Calculated properties

Task: estimate the DD-r2SCAN result for Ir on Zn's site in wurtzite ZnO (P63mc) (net spin 1 μB at charge +2 and 2 μB at charge +1).
Answer: transition level ε(+/2+) measured from the VBM 1.80 eV and transition level ε(+/2+) measured down from the CBM 1.55 eV

Task: estimate the r²SCAN result for the O_i-Si_C associate in 4H-CSi (on the quasi-cubic site of C, net spin 1 μB at charge +3 and 0 μB at charge +2) (remark: one charge is never the lowest (negative U); one charge would lose its carrier to a band; this method missed its lab check).
Answer: transition level ε(2+/3+) measured from the VBM -0.15 eV and transition level ε(2+/3+) measured down from the CBM 2.76 eV

Task: estimate the DD-r2SCAN result for the V_Ga-Te_As associate in CuAu-I ordered In0.5Ga0.5As (P-4m2) (an ordered alloy, in its lowest form at each charge) (remark: not checked against measurements).
Answer: transition level ε(2-/-) measured from the VBM 0.36 eV, ∂(ε(-1/-2) − E_VBM)/∂P -9 meV/GPa and pressure derivative of the (-1/-2) level depth below the conduction-band minimum 109 meV/GPa

Task: estimate the r2SCAN with HSE06 band edges result for Ru_Zr in O4SiZr (I41/amd) (remark: less sure for a partly filled d or f shell; the host's gap may be too narrow).
Answer: transition level ε(+/2+) measured from the VBM 0.74 eV, transition level ε(+/2+) measured down from the CBM 5.71 eV, transition level ε(0/+) measured from the VBM 1.79 eV, transition level ε(0/+) measured down from the CBM 4.66 eV, transition level ε(-/0) measured from the VBM 2.92 eV and transition level ε(-/0) measured down from the CBM 3.52 eV

Task: estimate the HISS result for Au_Zn in zincblende SeZn (F-43m) (net spin 2 μB at charge +1 and 1 μB at charge 0) (remark: this method missed its lab check).
Answer: transition level ε(0/+) measured from the VBM 0.20 eV and transition level ε(0/+) measured down from the CBM 2.66 eV

Q: What does DD-RSH-CAM give for Re_Al in ordered Sc0.125Al0.875N (Cm) (an ordered alloy, on the 2a site with 4 N neighbours at a mean 1.91 Å) (remark: spin-orbit coupling matters here, and is left out; less sure for a partly filled d or f shell; the carriers may be the host's own; a charge may not be stable)?
A: The transition level ε(3+/4+) measured from the VBM is 0.56 eV and the transition level ε(3+/4+) measured down from the CBM is 5.44 eV.

Q: What does HSE give for As_O in ordered Hf0.5Zr0.5O2 (Cmmm) (on the 4g site with 1 Hf + 2 Zr neighbours at a mean 2.10 Å) (remark: an unsure finite-size correction; the carriers may be the host's own; a charge may not be stable; the host's gap may be too narrow; not checked against measurements)?
A: The transition level ε(5+/7+) measured from the VBM is 0.39 eV and the transition level ε(5+/7+) measured down from the CBM is 4.97 eV.

Q: What does HSE give for the W_In-N_O associate in cubic In2O3 (in its lowest form at each charge) (remark: the pair may not be bound; not checked against measurements)?
A: The transition level ε(2+/4+) measured from the VBM is 0.55 eV.

Q: What does DD-RSH-CAM give for Sc_Mo in 2H-MoSe2 (remark: less sure for a partly filled d or f shell; this method missed its lab check)?
A: The transition level ε(-/0) measured from the VBM is 0.30 eV, the transition level ε(-/0) measured down from the CBM is 1.09 eV, the transition level ε(2-/-) measured from the VBM is 0.79 eV and the transition level ε(2-/-) measured down from the CBM is 0.59 eV.

Task: estimate the HSE result for Na_Ga in zincblende AsGa (net spin 1 μB at charge -1 and 0 μB at charge -2).
Answer: transition level ε(2-/-) measured from the VBM 0.52 eV and transition level ε(2-/-) measured down from the CBM 0.83 eV

Task: estimate the HISS result for F on O's site next to Mg on Si's site in alpha-quartz SiO2 (P3221) (net spin 1 μB at charge +2 and 0 μB at charge +1) (remark: it has rearranged away from the named sites; this method missed its lab check).
Answer: transition level ε(+/2+) measured from the VBM 1.14 eV and transition level ε(+/2+) measured down from the CBM 7.83 eV

Task: estimate the r2SCAN+rVV10 with spin–orbit coupling result for F at the S site of monolayer GeS in its puckered, phosphorene-type phase (free-standing) (remark: such values missed their lab check).
Answer: transition level ε(0/+) measured from the VBM 0.77 eV, transition level ε(0/+) measured down from the CBM 1.19 eV and (+1/0) charge transition level relative to the vacuum level -4.57 eV

Q: What does HSE give for Fe substituting for Mo next to O substituting for S in free-standing single-layer 2H-MoS2 (remark: such values missed their lab check)?
A: The transition level ε(0/+) measured from the VBM is 0.21 eV, the transition level ε(0/+) measured down from the CBM is 2.02 eV, the (+1/0) charge transition level relative to the vacuum level is -6.17 eV, the transition level ε(-/0) measured from the VBM is 1.34 eV, the transition level ε(-/0) measured down from the CBM is 0.88 eV and the (0/-1) charge transition level relative to the vacuum level is -5.03 eV.

Task: estimate the r2SCAN with HSE06 band edges result for Au_i in B4C (Cm) (remark: a lower state may be missing; spin-orbit coupling matters here, and is left out; less sure for a partly filled d or f shell; the host's gap may be too narrow).
Answer: transition level ε(3-/2-) measured from the VBM 2.65 eV and transition level ε(3-/2-) measured down from the CBM 1.14 eV

Q: What does HSE06 on r2SCAN geometries give for a single Rh interstitial in H-free a-SiOC containing 9% C (mean over cells' lowest sites) (remark: not checked against measurements; the glass is a bond-switching model; inside a band)?
A: The transition level ε(2+/3+) measured from the VBM is -0.07 eV.

Task: estimate the HSE result for Mo_Zr in monoclinic O2Zr (remark: less sure for a partly filled d or f shell; the host's gap may be too narrow).
Answer: transition level ε(+/2+) measured from the VBM 2.11 eV, transition level ε(+/2+) measured down from the CBM 3.17 eV, transition level ε(0/+) measured from the VBM 2.69 eV and transition level ε(0/+) measured down from the CBM 2.60 eV

Task: estimate the HISS result for the H_i-Fe_Ga associate in monoclinic Ga2O3 (on the Ga site with 6 O neighbours at a mean 2.00 Å, net spin 4 μB at charge +2 and 5 μB at charge +1) (remark: the pair isn't bound at some charges; this method missed its lab check).
Answer: transition level ε(+/2+) measured from the VBM 0.45 eV and transition level ε(+/2+) measured down from the CBM 4.94 eV

Q: What does HSE give for Mo_Al in 2H-AlN (net spin 0 μB at charge +3 and 1 μB at charge +2)?
A: The transition level ε(2+/3+) measured from the VBM is 1.00 eV and the transition level ε(2+/3+) measured down from the CBM is 4.59 eV.

Task: estimate the DD-r2SCAN result for the H_i-Al_Si associate in β-N4Si3 (net spin 0 μB at charge 0 and 1 μB at charge -1, in a metastable form at charge 0) (remark: one charge is never the lowest (negative U)).
Answer: transition level ε(-/0) measured from the VBM 5.02 eV and transition level ε(-/0) measured down from the CBM 1.93 eV

Task: estimate the r2SCAN+rVV10 with HSE06 band edges + a hydrogenic model with r2SCAN's band mass result for Gd_Cd in wurtzite CdS (remark: this method missed its lab check; 4f levels left out).
Answer: transition level ε(0/+) measured from the VBM 2.20 eV and transition level ε(0/+) measured down from the CBM 0.03 eV

Q: What does r2SCAN with HSE06 band edges give for Ir on Ge's site in rutile GeO2 (P42/mnm) (remark: spin-orbit coupling matters here, and is left out; less sure for a partly filled d or f shell; the host's gap may be too narrow)?
A: The transition level ε(+/2+) measured from the VBM is 0.41 eV, the transition level ε(+/2+) measured down from the CBM is 3.35 eV, the transition level ε(0/+) measured from the VBM is 1.71 eV, the transition level ε(0/+) measured down from the CBM is 2.05 eV, the transition level ε(-/0) measured from the VBM is 3.07 eV and the transition level ε(-/0) measured down from the CBM is 0.68 eV.

Task: estimate the r²SCAN result for Sn interstitial in a-La2O3 (mean over cells' lowest sites) (remark: not checked against measurements; a learned potential made the glass).
Answer: transition level ε(2+/4+) measured from the VBM 1.35 eV and transition level ε(0/2+) measured from the VBM 2.92 eV

Q: What does r2SCAN+rVV10 on r2SCAN geometries give for La interstitial in a-Na2Si2O5 (mean over cells' lowest sites) (remark: not checked against measurements; a learned potential made the glass; a charge between them is left out, as it didn't stay on the guest)?
A: The transition level ε(+/3+) measured from the VBM is 2.96 eV.

Q: What does r2SCAN+rVV10 on r2SCAN geometries give for an extra Ir atom in amorphous SiBCN with 8% H (mean over cells' lowest sites) (remark: not checked against measurements; the glass is a bond-switching model; the guest binds to a flaw of the glass in some cells; an electronic state is unsure; a charge between them is left out, as it didn't stay on the guest)?
A: The transition level ε(-/+) measured from the VBM is 0.99 eV.

Q: What does DD-RSH-CAM give for Cl_i in galena (PbS) (Fm-3m) (remark: a lower state may be missing; the guest may have taken a host atom's site; spin-orbit coupling matters here, and is left out; this method missed its lab check)?
A: The transition level ε(-/+) measured from the VBM is 0.41 eV and the transition level ε(-/+) measured down from the CBM is 0.18 eV.

Task: estimate the r2SCAN with HSE06 band edges result for P_O in bixbyite Dy2O3 (remark: an unsure finite-size correction; the host's gap may be too narrow; this method missed its lab check; 4f levels left out).
Answer: transition level ε(5+/7+) measured from the VBM 1.00 eV and transition level ε(5+/7+) measured down from the CBM 4.45 eV

Q: What does HISS give for Tc_Ti in rutile O2Ti (net spin 2 μB at charge +1 and 3 μB at charge 0) (remark: depends on the cell's size; this method missed its lab check)?
A: The transition level ε(0/+) measured from the VBM is 1.62 eV and the transition level ε(0/+) measured down from the CBM is 2.54 eV.

Task: estimate the DD-RSH-CAM result for Sr_Zn in zincblende TeZn (remark: spin-orbit coupling matters here, and is left out).
Answer: transition level ε(0/2+) measured from the VBM 0.35 eV and transition level ε(0/2+) measured down from the CBM 2.46 eV

Task: estimate the r2SCAN with HSE06 band edges result for Ir_B in BN (F-43m) (remark: spin-orbit coupling matters here, and is left out; less sure for a partly filled d or f shell; the host's gap may be too narrow).
Answer: transition level ε(0/+) measured from the VBM 2.98 eV, transition level ε(0/+) measured down from the CBM 2.81 eV, transition level ε(-/0) measured from the VBM 3.88 eV and transition level ε(-/0) measured down from the CBM 1.91 eV

Q: What does DD-r2SCAN give for S on O's site next to interstitial F in monoclinic HfO2 (P21/c) (in its lowest form at each charge) (remark: not checked against measurements)?
A: The transition level ε(-/+) measured from the VBM is 3.13 eV, the ∂(ε(+1/-1) − E_VBM)/∂P is -22 meV/GPa and the pressure derivative of the (+1/-1) level depth below the conduction-band minimum is 30 meV/GPa.

Q: What does DD-r2SCAN give for a vacancy of C next to interstitial H in C (Fd-3m) (net spin 2 μB at charge -1 and 1 μB at charge -2)?
A: The transition level ε(2-/-) measured from the VBM is 4.61 eV and the transition level ε(2-/-) measured down from the CBM is 0.97 eV.

Task: estimate the r²SCAN result for interstitial O in amorphous In-Ga-Zn oxide (In:Ga:Zn = 2:1:2) (at a site where it rests at charge 0 as a peroxide ion, with O bonded to Zn at 1.94 Å, Zn at 1.95 Å, and O bonded to Ga at 1.90 Å, Zn at 2.10 Å) (remark: a learned potential made the glass; not checked against measurements, and a related check on crystals missed; one site in one model; includes a lasting rearrangement of the glass).
Answer: transition level ε(2-/0) measured from the VBM 0.62 eV